Q: What does HSE06 give for V_O with 2 added H near the a-HfO2/a-SiO2 interface (1.5 Å into the a-SiO2 from interface 1) (remark: one site in one model; a metastable level; this method missed its lab check)?
A: The +2/+1 trap level above the valence band edge of amorphous HfO2 is 4.25 eV.